Simulation summary

## Ge dangling bond (backed by two O and one Ge) with added Cl near the interface of GeO2 on Ge(001) (model 2), 1.2 Å deep in a-GeO2, measured from interface 1
DFT (r2SCAN) results
remark: one site in one model; shallow levels aren't counted; a lower structure may be missing
stable charge across the gap of Ge: 0.00 e